| Crystal | Symmetry | Case | Theory | Remark | E_vac − E_VBM [eV] |
|---|---|---|---|---|---|
| Ga3AlP2Sb2(11-20) slab | R3m | 8.2 Å film | r2SCAN | - | 5.17 |
| LiSn3BiTe5 (lithium tin bismuth telluride) | - | (11-20)-cut slab, about 9 Å thick (on the ordered crystal's own axes), with Ge for the outermost Sn | PBEsol | - | 4.62 |
| ordered Mg0.2Zn0.8Se(100) slab | I-4 | 18.0 Å film | HSE06 | - | 6.32 |
| magnesium orthovanadate(0001) slab | R-3m | 4.6 Å film | MS2 | - | 3.93 |
| barium hexafluoroplumbate(11-20) slab | R-3 | 7.4 Å film | r2SCAN | - | 9.78 |
| dicopper tin trisulfide | - | (010)-cut slab, about 11 Å thick (on the ordered crystal's own axes), with Se for the outermost S | HSE06 | - | 5.08 |
| beta-B2O3 | Cmc21 | (010) surface, 9.2 Å film | LDA | - | 8.20 |
| LiCdPSe4(100) slab | I-4 | 9.3 Å film | HSE06 | - | 6.47 |
| HfPtS3Se | - | phosphorus on the selenium site (PSe) in a sheet, 16.7% P | HSEsol | doubtful | 6.69 |
| CsAuClF2(100) slab | C2/m | 9.4 Å film | PBEsol | - | 5.81 |
| InAlSbAs(11-20) slab | P3m1 | 17.3 Å film | N12 | - | 4.50 |
| BaMgH4 (barium magnesium hydride) | Cmcm | (110) slab, 11.8 Å film | HISS | - | 4.15 |